clean Si(100)-p(2×2) with buckled dimers, etch step (*Si)2(*SiBr)SiBr → (*Si)2SiBr2 + *Si (Br moving from its neighbour; once the site has reacted with 1 Br2), 1.18 nm² cell
functional: r²SCAN+rVV10
Si-Br distance at the transition state (a bond that the reaction forms): 2.38 Å
Si-Br distance at the transition state (a bond that the reaction breaks): 2.72 Å
lower bound on the transition state's imaginary frequency: 119 cm-1